{"formula": "CaCuAu11", "sg": "C2/m", "xc": "r²SCAN", "computed band gap [eV]": 0.00}
{"formula": "Y5RhTe4", "sg": "I4/mmm", "xc": "r2SCAN+rVV10", "states at the Fermi level [per eV per atom]": 0.47}
{"formula": "AgAu2InY3Zn2", "sg": "Amm2", "xc": "r²SCAN", "colour CIELAB (L*)": 80, "colour CIELAB (a*)": 1, "colour CIELAB (b*)": 6, "colour CIELAB (C*)": 6}
{"formula": "Al11Re4", "sg": "P-1", "xc": "r²SCAN", "states at the Fermi level [per eV per atom]": 0.28}
{"formula": "Au2CuGeSe4", "sg": "I-4", "xc": "r²SCAN", "computed band gap with spin-orbit coupling [eV]": 0.00}
{"formula": "NNaTl", "sg": "C2/m", "xc": "r²SCAN", "states at the Fermi level [per eV per atom]": 0.32}
{"formula": "InPbSe2", "sg": "Cm", "xc": "r2SCAN+rVV10", "mean Bader charge (Pb) [e]": 0.85, "mean Bader charge (In) [e]": 0.86, "mean Bader charge (Se) [e]": -0.86}
{"formula": "CeNa3S6Zr2", "sg": "C2/m", "xc": "r²SCAN", "largest spin moment within a sphere [μB]": 1.02}